DFT results

With DFT (LDA), we obtain for TiPt5P (space group P4/mmm) an electronic density of states near the Fermi level (within about 0.4 eV) of 0.643 states/eV per atom.
Calculations on neutral interstitial krypton in Zr2S (space group P6_3/mmc) (24-site supercell) with mBEEF yield an electronic density of states near the Fermi level (within about 0.4 eV) of 0.543 states/eV per atom.
With TM, we obtain for TiWMoCo5 (space group Amm2) an electronic density of states near the Fermi level (within about 0.4 eV) of 1.008 states/eV per atom, a spin polarisation near the Fermi level of 7.40 % and a maximum spin magnetic moment on a single atom of 0.837 μB.
Calculations on a neutral titanium monovacancy (site 3 of 3) in Ti3S5Te (space group P3m1) (36-site supercell) with HSE06+D3(BJ) yield an electronic density of states near the Fermi level (within about 0.4 eV) of 0.169 states/eV per atom.
With r²SCAN+SOC, we obtain for a substitutional aluminum impurity at the magnesium site in MgTiTa (space group P4/nmm) (with 5.56% aluminum) an electronic density of states near the Fermi level (within about 0.4 eV) of 0.901 states/eV per atom.
With r²SCAN+SOC, we obtain for Ti substituting for Nb in Nb3Rh (space group Pm-3n) (1 in 24) an electronic density of states near the Fermi level (within about 0.4 eV) of 0.785 states/eV per atom.
With OFR2, we obtain for Sr6Mg2N (space group Fm-3m) an electronic density of states near the Fermi level (within about 0.4 eV) of 0.944 states/eV per atom.
With SCAN+rVV10, we obtain for Y3PtAu2In3 (space group P31m) an electronic density of states near the Fermi level (within about 0.4 eV) of 0.468 states/eV per atom.
With r²SCAN-L, we obtain for a substitutional lead impurity at the bismuth site in PtBiSe (space group P2_13) (1 of 8 replaced) an electronic density of states near the Fermi level (within about 0.4 eV) of 0.423 states/eV per atom.
With DFT (PBEsol), we obtain for a substitutional zirconium impurity at the niobium site in HfNb2Fe9 (space group R-3m) (1 of 6 replaced) an electronic density of states near the Fermi level (within about 0.4 eV) of 1.207 states/eV per atom, a spin polarisation near the Fermi level of -12.20 %, a total spin magnetic moment of the cell of 30.08 μB and a maximum spin magnetic moment on a single atom of 1.589 μB.
Calculations on Fe substituting for Ru in MgRuNi2C (space group P4/mmm) (1 in 6) with DFT (PBEsol) (remark: doubtful: the average over energy may be far from the value at the Fermi level itself, and can even change the other way) yield an electronic density of states near the Fermi level (within about 0.4 eV) of 0.537 states/eV per atom.
Calculations on Se substituting for Te in Zr3Te2 (space group I4/mmm) (1 in 10) with HSE06+D3(BJ) yield an electronic density of states near the Fermi level (within about 0.4 eV) of 0.409 states/eV per atom.